{"compound": "Np-Pd-Al compound NpPd₅Al₂", "space_group": "I4/mmm", "method": "PBEsol", "remark": "not the ground state", "average volume per atom [A^3/atom]": 15.6}
{"compound": "Cu-Ag compound CuAg₇", "space_group": "Fm-3m", "system": "(100)-plane biaxial strain: -1%", "method": "PBEsol", "average volume per atom [A^3/atom]": 15.9}
{"compound": "ScVNO", "space_group": "P4/mmm", "method": "PET-OMat-S (machine-learned potential)", "average volume per atom [A^3/atom]": 11.1}
{"compound": "NaCdI₃ (sodium cadmium iodide)", "space_group": "R-3", "system": "(0001)-plane biaxial strain: -1%", "method": "vdW-DF2", "average volume per atom [A^3/atom]": 39.3}